Calculated properties

Crystal  Space group  Theory  ε′(633 nm)  Imaginary part of the dielectric constant at a wavelength of 633 nm
In3 Rh9 Si2 Y3  #189  r2SCAN meta-GGA  -3.5  20
Cu1 Ta2  #139  r2SCAN meta-GGA  -2.1  19
Ag3 In1 Zn4  #51  r2SCAN meta-GGA  -25  27
Co1 Ga2 Ni1  #123  r2SCAN meta-GGA  0.84  14
LaCu4Ge2  Cmmm  r2SCAN meta-GGA  -2.2  14
Ba1 Pt2 Y1  #123  r2SCAN meta-GGA  4.6  19
B6 Mg2 Rh1  #55  r2SCAN meta-GGA  14  14
Al3 Sr1 Zn1  #63  r2SCAN meta-GGA  3.4  29
rock-salt YSb  Fm-3m  r²SCAN+rVV10  8.3  12
Rh1 Sc2 Si3  #194  r2SCAN meta-GGA  3.2  26
Cu1 Ir1 La2 Sn4  #38  r2SCAN meta-GGA  0.74  18
Al3 Cu1 La2  #69  r2SCAN meta-GGA  1.1  16
C1 Sc1 Sn1 Ti1  #164  r2SCAN meta-GGA  1.5  18
Sm-type lithium  -  r2SCAN meta-GGA  -11  1.5
B3 Ir1 Rh3  #148  r2SCAN meta-GGA  0.85  16
Cd1 Ge2 Nd2  #127  r2SCAN meta-GGA  13  22